Computed values

Task: estimate the r²SCAN+rVV10 result for one Co adatom on strained Ru(0001) (εxx = εyy = +3%) (remark: the program warned about an electronic state).
Answer: distance to the nearest Ru atom (at the easiest hop's saddle) 2.32 Å, height above the clean surface's outermost atom (at the easiest hop's saddle) 1.73 Å, Bader charge (at the easiest hop's saddle) 0.18 e and magnitude of its Hirshfeld spin moment (at the easiest hop's saddle) 2.32 μB